When a surface Mo atom (bonded to 2 H and 10 Mo, and to As of the adsorbate; 0.1 Å above the adsorbate-free surface's top heavy atom) beside reacted AsH3 (split into As (on Mo) and 3 × H (on Mo)) on adsorbate-free Mo(110) (0.89 nm⁻² coverage) is calculated with PBEsol ΔSCF on r2SCAN+rVV10 geometries (remark: its lab check passed, but had no case like this; other products may be lower), the core-level Mo 3d5/2 binding energy (from the Fermi level, calibrated to one measured line) is 227.90 eV and the core-level Mo 3d5/2 binding-energy shift (relative to the substrate's own line) is 0.00 eV.
When an In atom (bonded to 6 O; 3.77 Å from the defect) at an O vacancy holding one H (charge +1; as H on metal; the missing O was bonded to 2 In and 2 Ga; nearest metals Ga at 1.8 Å, Ga at 2.0 Å, In at 2.3 Å, In at 2.4 Å and Ga at 3.4 Å) in a-InGaZnO (In:Ga:Zn = 4:1:1) is calculated with r2SCAN meta-GGA (remark: such values missed their lab check, which had only other elements; a learned potential made the glass), the quadrupole coupling C_Q of ¹¹⁵In is -189 MHz and the field-gradient asymmetry η is 0.46.